DFT results

With r2SCAN, we obtain for LaCuO3 in Pbcm (at a temperature of 600 K) a κ_lat (a axis) of 4.0 W m⁻¹ K⁻¹, a lattice thermal conductivity κ_l in the b direction of 3.7 W m⁻¹ K⁻¹ and a phonon thermal conductivity parallel to c of 5.9 W m⁻¹ K⁻¹.